{"compound": "tetragonal LuPb2 (101)", "space_group": "I4/mmm", "system": "film thickness 10.9 Å", "method": "DFT-HSE06", "remark": "doubtful: it includes the strain energy of another functional's geometry", "γ_surf [J m-2]": 0.64}
{"compound": "tetragonal As5HfLa4 (100)", "space_group": "I4", "system": "film thickness 9.4 Å", "method": "DFT-HSE06", "remark": "doubtful: it includes the strain energy of another functional's geometry", "γ_surf [J m-2]": 0.92}
{"compound": "orthorhombic CoFe2Ni (110)", "space_group": "Pmmm", "system": "film thickness 6.1 Å", "method": "MACE-MPA-0 (machine-learned potential)", "γ_surf [J m-2]": 2.03}
{"compound": "tetragonal IrPtW2 (110)", "space_group": "P4/mmm", "system": "film thickness 3.9 Å", "method": "DFT-PBEsol", "γ_surf [J m-2]": 3.17}